- PdCuZnAl (P4mm), (110) surface, 8.6 Å film: HISS density of states within about 0.2 eV of the Fermi energy 0.248 states/eV per atom
- Ga₂Al₂N₃P (Cmm2), neutral phosphorus-on-nitrogen antisite (PN) (site 2 of 2), 32-atom cell, from the pure elements: GGA-PBEsol E_f 1.3 eV
- B4PAs2Sb (R3m), neutral As vacancy (site 1 of 2), 32-atom cell: HSEsol cell spin magnetic moment 1 μB
- Fe₃Co (P4/nmm), (100) facet, 4.2 Å film: r²SCAN vacuum work function 3.7 eV